Simulation summary

Crystal  Case  Functional  Remark  ¹⁷O quadrupolar coupling constant C_Q [MHz]
InGaZnO4 in the amorphous phase  O atom (bonded to 1 In, 1 Ga and 1 Zn at 1.84 to 2.16 Å), defect-free, quenched sample 3  LAK on r2SCAN geometries  such values missed their lab check; a learned potential made the glass  5.16